According to r2SCAN+U shifted to the HSE06 gap, NaTl2CrF6 [Fm-3m] has a lowest photon energy with direct absorption coefficient α_dir ≥ 10 μm⁻¹ of 6.37 eV, an α_direct at λ = 589 nm of 0.00 per μm and an ideal solar conversion efficiency of a 0.5 micron thick PV cell without phonon-assisted absorption of 0.0 %.